At the HISS level, In-site Ti complexed with added H near the boundary between amorphous Al2O3 and the (001) face of bixbyite In2O3 (distance to interface 1: 3.7 Å, bixbyite In2O3 side) (remark: one site in one model; shallow levels aren't counted) shows a net charge of the most stable defect state at E_F − E_V = 0 in bixbyite In2O3 of 2 e and a stable charge state with the Fermi level at the conduction band minimum of bixbyite In2O3 of 1 e.